Computed values

CHN (I4mm) (at 4 GPa) was studied in r2SCAN+D3(BJ), where its calculated VBM–CBM gap equals 6.25 eV. Within HSE06 hybrid DFT, a 2D sheet of ZnI2 is found to have a calculated VBM–CBM gap of 3.04 eV.